[rev-vdW-DF2] SiHI2 adsorbed on Si-terminated PtSi(011) (axes b < a < c) precovered with 5.1 F per nm², 1.58 nm² cell: minimum bond length from adsorbed-species silicon to surface platinum = 2.43 Å, longest I-Si bond length in the adsorbate = 2.54 Å, d_Si–H of the adsorbed species = 1.49 Å